[hybrid DFT (HSE06)] CdPb4Se5 (I4/mmm), with the lattice vectors of CdSn4Se5: calculated minimum vertical band gap = 0.863 eV
[M06-2X] In7GaSb5As3 (P3m1) (remark: doubtful): calculated minimum vertical band gap = 1.612 eV
[optB88-vdW] C2I4O2Pt2 (C2/c), pressure: 2 GPa: calculated minimum vertical band gap = 1.581 eV
[DFT (LDA)] CTe2 (Pa-3): calculated minimum vertical band gap = 1.421 eV
[hybrid DFT (HSE06)] Sr2AlNbO6 (Fm-3m), +3.6% uniaxial strain along [111], other dimensions held: calculated minimum vertical band gap = 4.451 eV, strain energy per atom = 15.96 meV per atom, uniaxial stress σ (positive in tension) = 11.73 GPa
[LC-ωPBE] BaCaHf2O6 (P4/mmm): calculated minimum vertical band gap = 10.84 eV
[HISS] Ge2H2Cl4 (P21/c): calculated minimum vertical band gap = 6.123 eV
[hybrid DFT (HSE06)] ScAlCl6, sheet, +1.5% biaxial strain in its plane: calculated minimum vertical band gap = 5.351 eV